compound	space group	system	method	remark	result
magnesium monoxide	-	boron–vacancy defect pair (B_Mg–V_O), q = 0, S = 1/2, approximate Cs symmetry	DFT-HSE06	-	total spin-up minus spin-down population of the B atoms 0.50 electrons; total spin-up minus spin-down population of the Mg atoms 0.27 electrons; total spin-up minus spin-down population of the O atoms 0.23 electrons
Ce-substituted Pca2₁ HfO2, 12.5% of cation sites	-	(111) film, +2% biaxial strain, Hf28Ce4O64 SQS cell, homogeneous polarization switching via the tetragonal phase	r2SCAN+rVV10	not checked against measurements	polarization reversal barrier 45.8 meV per formula unit; energy of the polarization-reversed state with respect to the starting state, for a fixed dopant arrangement -2.5 meV per formula unit; Ps along c (ΔP/2) 43.5 μC/cm²; OOP spontaneous polarization 24.8 μC/cm²
formation of [Bi(NH3)4(H2O)4]³⁺ from [Bi(NH3)3(H2O)5]³⁺ and NH3 in water with loss of H2O	-	-	ωB97M-V/C-PCM//B3LYP-D4 with no outer waters	the same calculation in ωB97M-V/SMD missed its lab check	binding constant expressed as log10 K at 25 °C 4.7
gas-phase ligand exchange MoOF4 + Al(N(CH3)2)3 → MoO(N(CH3)2)F3 + Al(N(CH3)2)2F	-	-	ωB97X-D3(BJ)	-	d(Mo-F) for the reacting bond of reactant 1 1.84 Å; Mayer bond order of the reacting Mo-F bond in the first reactant 0.90; q(Mo) (Hirshfeld, reactant 1) 1.13 e; r(Al-N) for the reacting bond of reactant 2 1.78 Å; Mayer's bond order for the reacting aluminum-nitrogen bond in the second-listed reactant 1.11; charge on the aluminum centre in the second reactant by Hirshfeld partitioning 0.58 e
InGaZnO4 (amorphous, quench rate = 3 K/ps)	-	O atom (bonded to 2 In, 1 Ga and 1 Zn at 1.88 to 2.25 Å), defect-free quenched configuration #6	HSE06 on r2SCAN geometries	such values missed their lab check; a learned potential made the glass	¹⁷O quadrupole coupling constant (C_Q) -2.56 MHz
a-SiO2 surface at a coverage of 4.1 F nm⁻²	-	etch step (*O)3SiF + HF(g) → (*O)2SiF2 + *OH (HF breaking the Si-O back bond), Si site with initial bond lengths Si-F 1.56 Å and Si-O 1.61, 1.62, 1.64 Å, breaking the 1.64 Å bond, 1.45 nm² cell	rev-vdW-DF2//r2SCAN+rVV10	not checked against measurements; one patch of a glass that a learned potential made; one site of one small amorphous model; the surface is metastable, as it has a lower form	reactant adsorption energy (negative if bound) -0.27 eV; energy change on forming the product from the separated reactants -1.17 eV; reaction energy ΔE at the best site identified (product minus isolated reactants) -1.28 eV
amorphous In-Ga-Zn oxide (In:Ga:Zn = 1:4:1)	-	Zn atom (bonded to 4 O; to 5 O without the defect; 1.81 Å from the defect) at an O vacancy (charge 0; the missing O was bonded to 1 In, 1 Ga and 2 Zn; nearest metals Zn at 1.7 Å, In at 1.7 Å, Zn at 1.8 Å, Ga at 2.4 Å and Ga at 3.6 Å)	DFT-r2SCAN	such values missed their lab check; a learned potential made the glass; the sign means little, as η is near 1	⁶⁷Zn quadrupole coupling C_Q (eQV_zz/h) -17.1 MHz; EFG asymmetry parameter η 0.99
PtAl2	Fm-3m	I migration by the interstitial mechanism, at rest I takes a site of Pt and pushes that atom out, under 1 bar each of HI and H2, as if the solution stayed dilute and no compound formed	RPBE + harmonic transition-state theory on rescaled r2SCAN geometries and vibrations	not checked against measurements; the lowest interstitial has a host atom off its site, which may take a high barrier to reach; in the undisturbed crystal it would dissolve less, bind to vacancies much more strongly and perhaps move faster	log₁₀ of the permeability Φ (atoms m⁻¹ s⁻¹) at 100 °C -47.3; log₁₀ of the permeability Φ (atoms m⁻¹ s⁻¹) at 400 °C -18.2; log₁₀ of the permeability Φ (atoms m⁻¹ s⁻¹) at 800 °C -4.7
amorphous mixed oxide of indium, gallium and zinc in the atomic proportions 1:3:6	-	O vacancy holding one H (charge 0; as H on metal; the missing O was bonded to 1 Ga and 3 Zn; nearest metals Zn at 1.5 Å, Ga at 2.0 Å, Zn at 2.5 Å, Ga at 3.1 Å and Zn at 3.1 Å)	LAK on r2SCAN geometries	not checked against measurements; a learned potential made the glass; this form is never the stable one in HSE06	standard deviation of the complete electron paramagnetic resonance line shape from hyperfine coupling to indium, gallium and hydrogen nuclei 93.8 mT; square root of the second central moment of the full EPR spectrum due to In, Ga and H hyperfine interactions without the nucleus contributing most 12.5 mT; spin-density participation ratio normalised to a cell of about 150 atoms 0.043
tetragonal niobium monoarsenide	I41md, tetragonal	isolated 0.69 nm thick (100) slab, 4 atomic layers thick, top surface covered by an ordered chlorine overlayer at 2.4 atoms nm⁻², T = 300 K, current ∥ [001]	PBEsol on rescaled r2SCAN geometries	not checked against measurements; a slightly lower magnetic state may exist; for the clean film: a slightly lower magnetic state may exist	G_bal/G_bal,clean along the same crystal direction 0.684
Re_5/θ-TaN(0001)-Ta (clean surface, Ta-terminated)	-	most stable structure located, not reacted with the substrate	r2SCAN+rVV10	this method missed its lab check; a larger cell may hold a lower, longer shape; the program warned about an electronic state; the slab's magnetism may be an artefact	energy released per atom when isolated adatoms aggregate into the cluster (positive if exothermic) 0.17 eV; detachment energy of one atom to an isolated adatom 0.15 eV; energy per atom above the bulk-metal reference 0.84 eV; per-atom atomization energy of the supported cluster, to free atoms and the bare surface 7.12 eV; binding energy relative to separate adsorbed clusters of 3 and 2 atoms (positive if bound) 0.78 eV
cubic trinickel silicide	Pm-3m, cubic	substitutional osmium impurity at the nickel site, rich limits from the elemental reference phases or the onset of spontaneous vacancy formation, neglecting secondary compound phases	DFT-r2SCAN	not checked against measurements	solution energy of Os under Ni-rich conditions, relative to bulk Os 1.26 eV; solution energy of Os under Si-rich conditions, relative to bulk Os 0.68 eV
GaAlAs2 (P-4m2) with Be on 12.5% of the Al sites (1.4×10²¹ cm⁻³)	-	ordered alloy, periodic array of neutral dopants, at the undoped r2SCAN lattice, no spin-orbit coupling	HSE06 on r2SCAN geometries	not checked against measurements	hole Fermi energy (Ev − EF) with the acceptors replaced by host atoms and their holes compensated by jellium 0.297 eV
the reaction 1/2 [CoCl2]2(g) + 3 SiH3CH3(g) → CoSi2(s) + SiCl2(g) + 9/2 H2(g) + 3 CH3(g)	-	-	r2SCAN+rVV10//rev-vdW-DF2	this method missed its lab check, putting depositions too far uphill	ΔE_elec of reaction 4.52 eV; reaction free energy at 200 °C with each gas at 1 bar 1.20 eV; reaction free energy at 300 °C with each gas at 1 bar 0.61 eV; reaction free energy at 400 °C with each gas at 1 bar 0.02 eV
ferroelectric o-phase (Pca21) HfO2 (001) layer between two grounded Ta-terminated TaN (111) contacts	-	8 cation layers, rock-salt TaN strained to match the film, abrupt interfaces, single domain, polarization referenced to cubic fluorite	LDA on r2SCAN+rVV10 geometries	not checked against measurements; an electrode reconstructed	through-thickness electric field in the film (positive along P, negative against it) 4.5 MV/cm
amorphous Y2Si2O7 with one added Ni atom	-	charge state +2, averaged over the lowest-energy site in each cell	DFT-r2SCAN	this method missed its lab check; a learned potential made the glass	shortest Ni–X distance (X = any atom) 1.98 Å